Simulation summary

r²SCAN run on Sr4AgCu3 (space group #25), +1% uniaxial deformation along [100] finished: longest distance from Cu to its first shell of neighbours = 2.667 Å, mean transverse strain = -0.354 %
r²SCAN run on Ag2CuIn2 (space group C2/m), +1.5% biaxial strain in the (010) plane finished: longest distance from Cu to its first shell of neighbours = 2.734 Å, strain normal to the (010) plane = -1.327 %
r²SCAN run on CoRh3Cu4Al8 (space group Imm2) finished: longest distance from Cu to its first shell of neighbours = 2.892 Å
r²SCAN run on TiAl3Cu12 (space group #42), +0.5% uniaxial deformation along [100] finished: longest distance from Cu to its first shell of neighbours = 2.655 Å, mean transverse strain = -0.118 %
r²SCAN run on La2NiCuSi4 (space group #38), (001) biaxial strain, ε = +1.2% finished: longest distance from Cu to its first shell of neighbours = 2.479 Å, strain normal to the (001) plane = -0.946 %
r²SCAN run on La2Cu2O5 (space group #55), (001) biaxial strain, ε = +2.4% finished: longest distance from Cu to its first shell of neighbours = 1.983 Å, strain normal to the (001) plane = -1.550 %
r²SCAN run on CoCu2Al4 (space group #12), (001) biaxial strain, ε = +2% finished: longest distance from Cu to its first shell of neighbours = 2.830 Å, strain normal to the (001) plane = -2.642 %
r²SCAN run on MgCu2O3 (space group Pmmn) finished: longest distance from Cu to its first shell of neighbours = 2.020 Å
r²SCAN run on Sc3CuO (space group #63) finished: longest distance from Cu to its first shell of neighbours = 3.003 Å